HSE06 run on MgCdIn4O8 [R3m, no. 160], neutral magnesium self-interstitial, supercell size: 28 atoms, reference: pure elements (remark: doubtful: it includes the strain energy of another functional's geometry) finished: formation enthalpy = 0.9 eV
vdW-DF2 run on Na4Al2Sc2Te3Se5 [Cm, no. 8] finished: conduction-band effective mass = 0.36 m_0